Q: What does RPBE give for Ni substituted at Al sites of the NiAl(110)/wurtzite AlN(000-1) coincidence interface, N-terminated on the AlN side (interface supercell with 8:11 surface cells, twist 12.4°, AlN strain components 3.7% and -2.7%, 1 antisite atom per 0.93 nm²) (remark: not checked against measurements; an idealized interface, with no sites tried inside the AlN)?
A: The segregation energy at the most stable site, relative to a substitutional site in bulk NiAl (negative = favorable segregation) is -0.41 eV.